Simulation summary

When an ordered monolayer of the aminosilane C8H21NSi (O-H* + R-SiMe2(NMe2) → O-SiMe2R* + HNMe2, R = butyl) on OH-terminated α-quartz SiO<sub>2</sub>(0001) with 9.7 geminal OH groups per nm² (molecules packed at 1.95 per nm², 2 to a cell) is calculated with r²SCAN+rVV10 on rev-vdW-DF2 geometries (remark: not checked against measurements), the reaction energy per molecule (from the uncoated surface and the gas, negative if favourable) is -0.89 eV.